{"formula": "Ni-Au-Sn compound Ni4Au2Sn7", "sg": "C2/m", "case": "(001) face, 8.2 Å film", "xc": "HSE06", "DOS near EF (about ±0.2 eV) [states/eV per atom]": 0.480}
{"formula": "Y3CBi (100) surface", "sg": "P4/mbm", "case": "10.3 Å film", "xc": "PBEsol", "DOS near EF (about ±0.2 eV) [states/eV per atom]": 0.858}
{"formula": "zirconium zinc nitride (Zr2ZnN)", "sg": "Cmcm", "case": "(100) face, 6.5 Å film", "xc": "HSE06", "remark": "doubtful: the cells may differ in a second way, such as a distortion that only some of them made, so their differences needn't come from the stated change", "DOS near EF (about ±0.2 eV) [states/eV per atom]": 0.545}
{"formula": "zirconium vanadium nitride (Zr4VN4)", "sg": "I4/m", "case": "(101) face, 7.6 Å film", "xc": "rev-vdW-DF2", "DOS near EF (about ±0.2 eV) [states/eV per atom]": 0.763}
{"formula": "Ca-Ir-Sn compound CaIr2Sn2", "sg": "P4/nmm", "case": "(110) face, 4.4 Å film", "xc": "HISS+SOC", "remark": "doubtful", "DOS near EF (about ±0.2 eV) [states/eV per atom]": 0.325}
{"formula": "Sc-Pd-Sn compound Sc2Pd2Sn", "sg": "R-3m", "case": "(0001) face, 14.7 Å film", "xc": "LDA", "DOS near EF (about ±0.2 eV) [states/eV per atom]": 0.634}
{"formula": "Sr2AuCu", "sg": "P21/m", "case": "(010) surface, 6.7 Å film", "xc": "r2SCAN", "DOS near EF (about ±0.2 eV) [states/eV per atom]": 0.505}
{"formula": "Ta-Mo-Co compound Ta5Mo4Co", "sg": "P4/mmm", "case": "(110) face, 4.5 Å film", "xc": "HSE06", "remark": "doubtful", "DOS near EF (about ±0.2 eV) [states/eV per atom]": 0.841}
{"formula": "Sc-Ru-Al compound Sc2Ru3Al", "sg": "Cmmm", "xc": "r2SCAN", "DOS near EF (about ±0.2 eV) [states/eV per atom]": 0.776}
{"formula": "Au-Ag-Zn compound AuAg5Zn6", "sg": "Cmmm", "case": "(010) face, 19.7 Å film", "xc": "r2SCAN+D3(BJ)", "DOS near EF (about ±0.2 eV) [states/eV per atom]": 0.257}
{"formula": "barium ruthenium oxide (BaRu2O6)", "sg": "Pbam", "case": "(100) face, 9.0 Å film", "xc": "SCAN+rVV10", "DOS near EF (about ±0.2 eV) [states/eV per atom]": 0.493}
{"formula": "CoAl3", "sg": "P42/mnm", "case": "(100) surface, 9.3 Å film", "xc": "r2SCAN", "DOS near EF (about ±0.2 eV) [states/eV per atom]": 0.483}
{"formula": "Au-Cu-In compound Au3CuIn", "sg": "P2_1/c", "case": "(001) face, 8.3 Å film", "xc": "LDA", "DOS near EF (about ±0.2 eV) [states/eV per atom]": 0.364}
{"formula": "calcium platinum germanide (CaPtGe)", "sg": "P2_1/c", "case": "(001) face, 3.5 Å film", "xc": "r2SCAN+SOC", "DOS near EF (about ±0.2 eV) [states/eV per atom]": 0.318}
{"formula": "In5NP2Sb2", "sg": "R3m", "xc": "r2SCAN+SOC", "DOS near EF (about ±0.2 eV) [states/eV per atom]": 0.090}
{"formula": "La2CuAl6Si4", "sg": "R-3m", "case": "(10-11) surface, 7.2 Å film", "xc": "PBEsol", "DOS near EF (about ±0.2 eV) [states/eV per atom]": 0.392}
{"formula": "iron germanide (Fe9Ge)", "sg": "C2/m", "case": "(010) face, 6.0 Å film", "xc": "r2SCAN", "DOS near EF (about ±0.2 eV) [states/eV per atom]": 0.679, "spin polarization ratio near the Fermi energy [%]": -52.93, "largest on-site spin moment [μB]": 3.004}
{"formula": "potassium manganese telluride (KMnTe2)", "sg": "I-4m2", "xc": "r2SCAN", "DOS near EF (about ±0.2 eV) [states/eV per atom]": 0.384, "mean Fermi velocity ⟨vF⟩ [10⁵ m/s]": 4.115, "spin polarization ratio near the Fermi energy [%]": 99.46, "largest on-site spin moment [μB]": 4.262}
{"formula": "hafnium telluride (Hf2Te3)", "sg": "R-3", "xc": "PBEsol", "DOS near EF (about ±0.2 eV) [states/eV per atom]": 0.424}
{"formula": "MnNi3Ga", "case": "(110) film, about 8 Å thick (on the ordered crystal's own axes), with Au for the outermost Ni", "xc": "LDA", "DOS near EF (about ±0.2 eV) [states/eV per atom]": 0.712, "spin polarization ratio near the Fermi energy [%]": -1.56, "largest on-site spin moment [μB]": 3.331}
{"formula": "barium copper silicide (BaCuSi)", "sg": "P4/nmm", "case": "(100) face, 6.2 Å film", "xc": "PBEsol", "DOS near EF (about ±0.2 eV) [states/eV per atom]": 0.604}
{"formula": "La2FeCoCGe2 (010) surface", "sg": "Cm", "case": "6.0 Å film", "xc": "PBEsol", "DOS near EF (about ±0.2 eV) [states/eV per atom]": 0.877}
{"formula": "Ba-Ga compound Ba5Ga", "sg": "P4/mmm", "case": "(110) face, 11.7 Å film", "xc": "r2SCAN+SOC", "DOS near EF (about ±0.2 eV) [states/eV per atom]": 1.525}
{"formula": "Ta-W-Mo compound TaW4Mo", "sg": "P2_1/m", "case": "(010) face, 8.9 Å film", "xc": "optB88-vdW", "DOS near EF (about ±0.2 eV) [states/eV per atom]": 0.713}